Simulation summary

Al3Sc (L12, Cu3Au structure type), Σ5 (310)[001] symmetric tilt GB, S on Al site (1.06 nm² per solute atom) was studied in RPBE (remark: not checked against measurements), where its Rice-Wang change in the work of separation per solute atom (negative if embrittling) (solute at its most stable site on either fracture surface) equals -1.21 eV.
interstitial N at the coincidence interface of tetragonal MoSi2(110) with Ti(0001) (1 solute per 0.71 nm², 4:9 surface unit cell match, twist angle 0.1°, Ti strain 2.8% and 2.5%) was studied in r2SCAN (remark: this method missed its lab check; an idealized interface, with no sites tried inside the Ti; the conductor would break within itself first), where its Rice-Wang change in the work of separation per solute atom (negative if embrittling) (solute on the MoSi2 fracture surface) equals 1.08 eV and its change in the work of separation per area (solute on the MoSi2 fracture surface) equals 0.24 J/m².
Within RPBE, Ti replacing Al at the (112)[1-10] STGB in θ-CuAl2 (0.83 nm² per solute atom) (remark: not checked against measurements; the fracture surfaces are metastable) is found to have a Rice-Wang change in the work of separation per solute atom (negative if embrittling) (solute at its most stable site on either fracture surface) of 0.28 eV.
O at the Cu/rock-salt TaN coincidence interface (Cu(111) ∥ TaN(111), Ta-terminated) (1 solute per 0.72 nm², 13:9 surface unit cell match, twist angle 13.9°, TaN strain -2.3% and -2.3%) was studied in PBEsol (remark: the same calculation in r2SCAN missed its lab check; an idealized interface, with no sites tried inside the TaN; the partner has distorted; the conductor would break within itself first), where its Rice-Wang change in the work of separation per solute atom (negative if embrittling) (solute on the Cu fracture surface) equals 0.89 eV.